As2STe2, two-dimensional crystal by DFT (PBE) (remark: doubtful) -> conduction band minimum below the vacuum level 4.98 eV
tetragonal AuMnSb [No. 129] by DFT (LDA) (remark: doubtful: it includes the strain energy of another functional's geometry) -> ΔH_f 0.24 eV/atom
rhombohedral Hf3Si3N8 [No. 146] by DFT (LDA) -> volume per atom 11.2 Å³ per atom
trigonal Pb3Fe2WO9 [No. 164] by PBE+U -> net magnetization 0.00 Bohr magnetons per atom